First-principles data

We ran PBE on In₂SbBi in P2₁/m (+2.4% (001) biaxial strain) and found that its average DOS within approximately ±0.2 eV of the Fermi level is 0.302 states/eV per atom and its mean biaxial stress (tension positive) is 0.830 GPa. We ran PW91 on BaHfAg₂Sb₄ in P4mm and found that its average DOS within approximately ±0.2 eV of the Fermi level is 0.377 states/eV per atom. When NiRu in P4/mmm is calculated with WC, the average DOS within approximately ±0.2 eV of the Fermi level is 1.336 states/eV per atom and the mean Fermi speed is 3.794 10⁵ m/s. When a sheet of HfNbTe4 is calculated with WC, the average DOS within approximately ±0.2 eV of the Fermi level is 0.530 states/eV per atom. We ran PBE on h-TiAl₂ (+0.75% (001) biaxial strain) and found that its average DOS within approximately ±0.2 eV of the Fermi level is 0.445 states/eV per atom, its strain-induced change in total energy is 1.248 meV per atom and its mean biaxial stress (tension positive) is 1.579 GPa. When AlB2-type niobium diboride in P6/mmm is calculated with PBEsol, the average DOS within approximately ±0.2 eV of the Fermi level is 0.339 states/eV per atom and the mean Fermi speed is 8.182 10⁵ m/s. We ran r2SCAN on InAl₂N₂As in P3m1 and found that its average DOS within approximately ±0.2 eV of the Fermi level is 0.098 states/eV per atom. When PtNiGeSi in Pmn2₁ (+2.4% (100) biaxial strain) is calculated with LDA (remark: doubtful: the k-mesh, or the interpolation on it, may be too coarse), the average DOS within approximately ±0.2 eV of the Fermi level is 0.300 states/eV per atom. When HAsTe₃ in R3̄ is calculated with RPBE+D3, the average DOS within approximately ±0.2 eV of the Fermi level is 0.487 states/eV per atom. When iron tetraboride in Pnnm is calculated with vdW-DF-C09, the average DOS within approximately ±0.2 eV of the Fermi level is 0.315 states/eV per atom. When NbSnS2 in P63/mmc (at 6 GPa) is calculated with PBEsol, the average DOS within approximately ±0.2 eV of the Fermi level is 0.278 states/eV per atom. We ran PBE+D3(BJ) on InB3N4 in P-6m2 and found that its average DOS within approximately ±0.2 eV of the Fermi level is 0.084 states/eV per atom. We ran PBE on AuBi₄ in Ccce and found that its average DOS within approximately ±0.2 eV of the Fermi level is 0.388 states/eV per atom. We ran LDA on PdNiGe₂ in P2₁/m (uniaxially strained by -2.25% along [010]) and found that its average DOS within approximately ±0.2 eV of the Fermi level is 0.357 states/eV per atom. We ran LAK on VAl3 in I4/mmm (on the lattice of TiAl3) and found that its average DOS within approximately ±0.2 eV of the Fermi level is 0.166 states/eV per atom and its mean Fermi speed is 2.216 10⁵ m/s. We ran optB88-vdW on PdTe2 in P-3m1 and found that its average DOS within approximately ±0.2 eV of the Fermi level is 0.505 states/eV per atom and its mean Fermi speed is 6.598 10⁵ m/s. We ran PW91 on Cu₂TlSe₂ in I4/mmm and found that its average DOS within approximately ±0.2 eV of the Fermi level is 0.456 states/eV per atom. We ran PBE on CoAgC2 in Amm2 and found that its average DOS within approximately ±0.2 eV of the Fermi level is 0.750 states/eV per atom, its mean Fermi speed is 2.006 10⁵ m/s, its DOS spin polarization near EF is -48.95 % and its maximum atom-resolved spin moment is 1.338 μB. We ran LDA on tantalum phosphide in P6̄m2 and found that its average DOS within approximately ±0.2 eV of the Fermi level is 0.156 states/eV per atom and its mean Fermi speed is 3.690 10⁵ m/s. When InCu3O2 in R-3m (at 7.5 GPa) is calculated with PBE, the average DOS within approximately ±0.2 eV of the Fermi level is 0.109 states/eV per atom. We ran PBE on Ti₂CdP₂ in P4mm (under 10 GPa) and found that its average DOS within approximately ±0.2 eV of the Fermi level is 0.866 states/eV per atom. When iron monoantimonide in P6₃/mmc is calculated with PBEsol (remark: not the ground state), the average DOS within approximately ±0.2 eV of the Fermi level is 0.872 states/eV per atom, the mean Fermi speed is 3.312 10⁵ m/s, the DOS spin polarization near EF is -38.93 % and the maximum atom-resolved spin moment is 1.223 μB. We ran r2SCAN on PdNiSi2 in Pmn21 (+3% uniaxial strain along [001], other dimensions held) and found that its average DOS within approximately ±0.2 eV of the Fermi level is 0.254 states/eV per atom. When VMoN₂ in P6̄m2 is calculated with PBEsol, the average DOS within approximately ±0.2 eV of the Fermi level is 0.518 states/eV per atom. When Mg₄VN₄ in P4̄3m (+2.4% equibiaxial strain in (001), other strain components zero) is calculated with r2SCAN+rVV10, the average DOS within approximately ±0.2 eV of the Fermi level is 0.314 states/eV per atom, the DOS spin polarization near EF is 100 % and the maximum atom-resolved spin moment is 1.156 μB. When LaLuNi₂O₆ in Imm2 (FM ordering) is calculated with PBE+U, the average DOS within approximately ±0.2 eV of the Fermi level is 0.127 states/eV per atom, the DOS spin polarization near EF is 100 % and the maximum atom-resolved spin moment is 1.379 μB. We ran PBE on LuZrPt₄ in F4̄3m and found that its average DOS within approximately ±0.2 eV of the Fermi level is 0.644 states/eV per atom. We ran PBE on Pt₂Ni₂GeSi₃ in Pm (uniaxially strained by -1.5% along [100]) and found that its average DOS within approximately ±0.2 eV of the Fermi level is 0.268 states/eV per atom, its strain-induced change in total energy is 1.920 meV per atom and its longitudinal stress in uniaxial tension (+) or compression (−) is -2.737 GPa. We ran PBEsol on Ca2MnFeSi2 in P-4m2 (+4.5% shear strain between [001] and [100]) and found that its average DOS within approximately ±0.2 eV of the Fermi level is 0.652 states/eV per atom, its DOS spin polarization near EF is -12.72 %, its maximum atom-resolved spin moment is 2.061 μB, its strain-induced change in total energy is 5.209 meV per atom and its τ is 1.938 GPa. When MnNiGaSn in F4̄3m is calculated with AM05, the average DOS within approximately ±0.2 eV of the Fermi level is 0.534 states/eV per atom, the mean Fermi speed is 3.544 10⁵ m/s, the DOS spin polarization near EF is -48.45 % and the maximum atom-resolved spin moment is 3.366 μB. When MnP-type nickel monosilicide in Pnma (-2% (010) biaxial strain) is calculated with LDA (remark: doubtful: the k-mesh, or the interpolation on it, may be too coarse), the average DOS within approximately ±0.2 eV of the Fermi level is 0.230 states/eV per atom. We ran PBEsol on TiCrP in P-62m and found that its average DOS within approximately ±0.2 eV of the Fermi level is 0.516 states/eV per atom.